Calculated properties

When C8H8O4W (Aea2, #41) is calculated with r2SCAN+rVV10, the elastic stiffness constant C11 is 18.0 GPa, the elastic stiffness constant C12 is 6.3 GPa, the elastic stiffness constant C13 is 3.0 GPa, the elastic stiffness constant C22 is 19.6 GPa, the elastic stiffness constant C23 is 4.4 GPa and the elastic stiffness constant C33 is 25.5 GPa. When Fe2LaB6 (Immm, #71) is calculated with r2SCAN, the elastic stiffness constant C44 is 203 GPa, the elastic stiffness constant C55 is 179 GPa and the elastic stiffness constant C66 is 184 GPa. When LiLaP4O12 (C2/c) is calculated with r2SCAN, the elastic stiffness constant C11 is 114 GPa, the elastic stiffness constant C12 is 15.2 GPa, the elastic stiffness constant C13 is 38.7 GPa, the elastic stiffness constant C22 is 117 GPa, the elastic stiffness constant C23 is 34.1 GPa and the elastic stiffness constant C33 is 108 GPa. We ran r2SCAN on SrPF7 (P-1, #2) and found that its elastic stiffness constant C24 is 1.3 GPa, its elastic stiffness constant C25 is 0.3 GPa, its elastic stiffness constant C26 is 5.6 GPa, its elastic stiffness constant C34 is -1.4 GPa, its elastic stiffness constant C35 is -8.6 GPa and its elastic stiffness constant C36 is 0.0 GPa. When Al2GaInS6 (C2/c, #15) is calculated with r2SCAN, the elastic stiffness constant C46 is 3.8 GPa. When C4H14Cl2N2O (C2/c) is calculated with r2SCAN+rVV10 (remark: elastically unstable), the elastic stiffness constant C11 is 32.1 GPa, the elastic stiffness constant C12 is 18.2 GPa, the elastic stiffness constant C13 is 13.9 GPa, the elastic stiffness constant C22 is 31.5 GPa, the elastic stiffness constant C23 is 17.1 GPa and the elastic stiffness constant C33 is 41.1 GPa. When Ti3V2WP6O24 (R3, #146) is calculated with r2SCAN+U, the elastic stiffness constant C11 is 225 GPa, the elastic stiffness constant C12 is 113 GPa, the elastic stiffness constant C13 is 96.1 GPa, the elastic stiffness constant C33 is 169 GPa, the elastic stiffness constant C44 is 70.3 GPa and the elastic stiffness constant C14 is -2.8 GPa. We ran r2SCAN+rVV10 on C20H24N6NiO4 (P-1, #2) and found that its elastic stiffness constant C11 is 18.0 GPa, its elastic stiffness constant C12 is 10.4 GPa, its elastic stiffness constant C13 is 12.3 GPa, its elastic stiffness constant C22 is 32.7 GPa, its elastic stiffness constant C23 is 11.4 GPa and its elastic stiffness constant C33 is 14.3 GPa. We ran r2SCAN on Cu2Ir3Sr (P6/mmm, #191) and found that its elastic stiffness constant C11 is 262 GPa, its elastic stiffness constant C12 is 157 GPa, its elastic stiffness constant C13 is 109 GPa, its elastic stiffness constant C33 is 262 GPa and its elastic stiffness constant C44 is 76.4 GPa. We ran r2SCAN on Au2CuSc (Pmmn, #59) and found that its elastic stiffness constant C11 is 204 GPa, its elastic stiffness constant C12 is 96.9 GPa, its elastic stiffness constant C13 is 97.7 GPa, its elastic stiffness constant C22 is 150 GPa, its elastic stiffness constant C23 is 119 GPa and its elastic stiffness constant C33 is 203 GPa. When RhCa2Ge2 (C2/m, #12) is calculated with r2SCAN, the elastic stiffness constant C46 is 0.4 GPa. When C4H3N2O3PZn (P2_1/c, #14) is calculated with r2SCAN+rVV10, the elastic stiffness constant C44 is 9.5 GPa, the elastic stiffness constant C55 is 21.9 GPa, the elastic stiffness constant C66 is 7.6 GPa, the elastic stiffness constant C15 is 4.3 GPa, the elastic stiffness constant C25 is 2.1 GPa and the elastic stiffness constant C35 is 1.1 GPa. We ran r2SCAN+rVV10 on Ga2ZnTe2S2 (P1, #1) and found that its elastic stiffness constant C24 is -12.5 GPa, its elastic stiffness constant C25 is 1.3 GPa, its elastic stiffness constant C26 is 0.7 GPa, its elastic stiffness constant C34 is -11.7 GPa, its elastic stiffness constant C35 is -1.2 GPa and its elastic stiffness constant C36 is -0.3 GPa. We ran r2SCAN on MgAlO(PO4) (P21/c) and found that its elastic stiffness constant C11 is 179 GPa, its elastic stiffness constant C12 is 54.2 GPa, its elastic stiffness constant C13 is 67.3 GPa, its elastic stiffness constant C22 is 164 GPa, its elastic stiffness constant C23 is 47.0 GPa and its elastic stiffness constant C33 is 140 GPa. We ran r2SCAN on SrLaZn4 (Imm2) and found that its elastic stiffness constant C44 is 16.3 GPa, its elastic stiffness constant C55 is 18.5 GPa and its elastic stiffness constant C66 is 6.4 GPa. We ran r2SCAN+rVV10 on Pd3Ba8As (R-3m, #166) and found that its elastic stiffness constant C11 is 28.1 GPa, its elastic stiffness constant C12 is 12.9 GPa, its elastic stiffness constant C13 is 8.2 GPa, its elastic stiffness constant C33 is 17.5 GPa, its elastic stiffness constant C44 is 4.0 GPa and its elastic stiffness constant C14 is 1.5 GPa. When Co3Al9Si (P63/mmc) is calculated with r2SCAN, the elastic stiffness constant C11 is 254 GPa, the elastic stiffness constant C12 is 103 GPa, the elastic stiffness constant C13 is 64.4 GPa, the elastic stiffness constant C33 is 292 GPa and the elastic stiffness constant C44 is 85.7 GPa. We ran r2SCAN on Al3Au2Sr2 (C2/m, #12) and found that its elastic stiffness constant C46 is -1.1 GPa. When ZnPtCoHf (F-43m, #216) is calculated with r2SCAN, the elastic stiffness constant C11 is 223 GPa, the elastic stiffness constant C12 is 152 GPa and the elastic stiffness constant C44 is 91.0 GPa. We ran r2SCAN on Zn2AgCa2 (C2/c, #15) and found that its elastic stiffness constant C46 is 0.2 GPa. When NaVH3BP2O10 (C2/c) is calculated with r2SCAN+U, the elastic stiffness constant C44 is 64.4 GPa, the elastic stiffness constant C55 is 36.3 GPa, the elastic stiffness constant C66 is 45.3 GPa, the elastic stiffness constant C15 is 2.2 GPa, the elastic stiffness constant C25 is -22.4 GPa and the elastic stiffness constant C35 is -21.3 GPa. We ran r2SCAN on Au2Ag3Pd2 (C2/m, #12) and found that its elastic stiffness constant C46 is 1.5 GPa. When Ga2GeO5 (Cmcm) is calculated with r2SCAN, the elastic stiffness constant C44 is 61.9 GPa, the elastic stiffness constant C55 is 121 GPa and the elastic stiffness constant C66 is 66.0 GPa. When ZnIrRhV (Pmm2, #25) is calculated with r2SCAN, the elastic stiffness constant C44 is 122 GPa, the elastic stiffness constant C55 is 133 GPa and the elastic stiffness constant C66 is 123 GPa. We ran r2SCAN on ScPtCa2O6 (P2_1/c, #14) and found that its elastic stiffness constant C11 is 247 GPa, its elastic stiffness constant C12 is 141 GPa, its elastic stiffness constant C13 is 104 GPa, its elastic stiffness constant C22 is 277 GPa, its elastic stiffness constant C23 is 105 GPa and its elastic stiffness constant C33 is 293 GPa. When RhGeF6 (P-1) is calculated with r2SCAN, the elastic stiffness constant C11 is 83.0 GPa, the elastic stiffness constant C12 is 5.0 GPa, the elastic stiffness constant C13 is 35.9 GPa, the elastic stiffness constant C22 is 59.8 GPa, the elastic stiffness constant C23 is 30.1 GPa and the elastic stiffness constant C33 is 88.4 GPa. We ran r2SCAN on 3R-InAgO2 and found that its elastic stiffness constant C11 is 182 GPa, its elastic stiffness constant C12 is 75.5 GPa, its elastic stiffness constant C13 is 87.1 GPa, its elastic stiffness constant C33 is 324 GPa, its elastic stiffness constant C44 is 9.8 GPa and its elastic stiffness constant C14 is 0.4 GPa. When C6H18N2O6S2Zn (C2/c, #15) is calculated with r2SCAN+rVV10, the elastic stiffness constant C44 is 11.4 GPa, the elastic stiffness constant C55 is 8.6 GPa, the elastic stiffness constant C66 is 4.9 GPa, the elastic stiffness constant C15 is -0.1 GPa, the elastic stiffness constant C25 is 1.7 GPa and the elastic stiffness constant C35 is 9.3 GPa. When In3Rh (P4_2/mnm, #136) is calculated with r2SCAN, the elastic stiffness constant C11 is 162 GPa, the elastic stiffness constant C12 is 57.8 GPa, the elastic stiffness constant C13 is 61.4 GPa, the elastic stiffness constant C33 is 115 GPa, the elastic stiffness constant C44 is 54.6 GPa and the elastic stiffness constant C66 is 54.2 GPa. We ran r2SCAN on ZnBa2B6O12 (P-1, #2) and found that its elastic stiffness constant C11 is 140 GPa, its elastic stiffness constant C12 is 60.1 GPa, its elastic stiffness constant C13 is 25.0 GPa, its elastic stiffness constant C22 is 149 GPa, its elastic stiffness constant C23 is 24.4 GPa and its elastic stiffness constant C33 is 35.3 GPa. When Bi5SrO9 (P1, #1) is calculated with r2SCAN+rVV10, the elastic stiffness constant C44 is 22.2 GPa, the elastic stiffness constant C55 is 22.0 GPa, the elastic stiffness constant C66 is 20.0 GPa, the elastic stiffness constant C14 is 2.8 GPa, the elastic stiffness constant C15 is -0.7 GPa and the elastic stiffness constant C16 is 2.3 GPa. We ran r2SCAN on B2 YbZn (Pm-3m) and found that its elastic stiffness constant C11 is 76.1 GPa, its elastic stiffness constant C12 is 35.6 GPa and its elastic stiffness constant C44 is 44.8 GPa.